orthorhombic MgCd$_{2}$STe$_{2}$ (Imm2, No. 44), +1% biaxial strain in the (100) plane by DFT (PBE) (remark: doubtful) => static dielectric constant κ 10.9
As$_{4}$Se$_{3}$S$_{3}$, two-dimensional crystal, +4% uniaxial strain along a shortest lattice vector by DFT (PBE) (remark: doubtful) => ionization energy 5.44 eV
CuBiC2O6 (R-3) by SevenNet-0 (machine-learned potential) => C11 95.31 GPa, C12 107.3 GPa, C13 53.74 GPa, C33 80.75 GPa, C44 -7.31 GPa
Na2Li3Fe5O10 (P-1) by PBE+U => max. atomic spin moment m$_{s}$ 4.280 μ_B
orthorhombic HfTa$_{2}$C$_{3}$ (Cmmm, No. 65) by PET-MAD-S 1.6 (machine-learned potential) => K$_{0}$ 246 GPa
WTe$_{2}$, two-dimensional crystal, +0.8% uniaxial strain in its plane, at right angles to a shortest lattice vector by DFT (PBEsol) (remark: without LO-TO splitting) => highest-frequency Γ mode without LO–TO splitting 248 cm^-1
tetragonal MgScS$_{2}$I (I-4m2, No. 119), on the lattice of MgScSe2I by DFT (PBEsol) => lowest optical phonon frequency at Γ (imaginary shown as negative) 39.77 cm^-1
orthorhombic TaW$_{4}$Ti$_{3}$ (Cmmm, No. 65) by DFT (r2SCAN) => volume per atom 16.4 Å3/atom
trigonal In$_{2}$NP (P3m1, No. 156) by SCAN (remark: doubtful: it includes the strain energy of another functional's geometry) => E$_{form}$ -0.02 eV/atom
orthorhombic Ga$_{3}$Al$_{2}$P$_{2}$Sb$_{3}$ (Imm2, No. 44) by PBE+D3 => directionally averaged hole effective mass (harmonic mean) 0.115 mₑ, Hill shear modulus 36.50 GPa, modulus of elasticity (Hill average) 90.69 GPa, VRH Poisson's ratio 0.242, Vickers hardness predicted by an empirical model 5.512 GPa
trigonal TiO$_{2}$ (P3$_{2}$21, No. 154) by rigid-ion Morse (force field) => lowest optical phonon frequency at Γ (imaginary shown as negative) 25.83 cm^-1
rhombohedral Li$_{3}$Ag$_{3}$Sn$_{2}$ (R3m, No. 160), -1% uniaxial strain along [1-100] by DFT (r2SCAN) => electronic density of states near the Fermi level (within about 0.2 eV) 0.243 states/eV per atom, energy relative to the unstrained structure -0.348 meV atom⁻¹, axial stress under uniaxial loading (tensile positive) -0.114 GPa
orthorhombic Nb$_{2}$WMoO$_{8}$ (Cmm2, No. 35) by DFT (PBE) => volume per atom 11.6 Å3/atom
tetragonal Sr$_{2}$TiNbO$_{6}$ (P4/mmm, No. 123) by DFT (r2SCAN) => E$_{form}$ -3.29 eV/atom
trigonal CdBe$_{3}$S$_{2}$Se$_{2}$ (P3m1, No. 156), at 8 GPa by DFT (PBE) => calculated bandgap energy 0.97 eV
monoclinic W$_{3}$MoGe$_{2}$Si$_{6}$ (C2/m, No. 12), -1% biaxial strain in the (100) plane by SCAN => electronic density of states near the Fermi level (within about 0.4 eV) 0.118 states/eV per atom
orthorhombic RbAuSe (Cmcm, No. 63) by DFT (r2SCAN) => calculated bandgap energy 2.14 eV
cubic Si$_{3}$Ge$_{5}$ (P-43m, No. 215), +1% biaxial strain in the (001) plane, other dimensions held by GFN1-xTB (tight binding) => lowest optical phonon frequency at Γ (imaginary shown as negative) 73.54 cm^-1
Cu4InGa3O8 (P-3m1), -2% biaxial strain in the (10-10) plane by DFT (PBEsol) => cell length c 22.55 Å, theoretical density 6.446 g/cm3, average nearest-neighbor distance ⟨d$_{NN}$⟩ 1.862 Å, distance from oxygen to the closest atom in its first coordination shell 1.807 Å, first-shell O bond distance (max.) 2.041 Å, perpendicular strain ε$_{⊥}$ along the (10-10) normal 2.019 %
fluorite-type NiSi$_{2}$, -1.5% uniaxial strain along [001] by DFT (PBEsol) (remark: without LO-TO splitting) => highest-frequency Γ mode without LO–TO splitting 348 cm^-1
triclinic La$_{4}$LuSc$_{3}$O$_{12}$ (P-1, No. 2) by mBJ => directionally averaged hole effective mass (harmonic mean) 1.764 mₑ
layered perovskite RbLaTa$_{2}$O$_{7}$, +2% biaxial strain in the (110) plane by DFT (r2SCAN) => energy relative to the unstrained structure 5.488 meV atom⁻¹, mean in-plane stress (negative in compression) 3.015 GPa
In3PAsBi (Pm), -0.8% biaxial strain in the (001) plane by DFT (r2SCAN) => calculated bandgap energy 0.00 eV
trigonal In$_{3}$As$_{2}$Sb (P3m1, No. 156) by DFT (PBEsol) => volume per atom 30.1 Å3/atom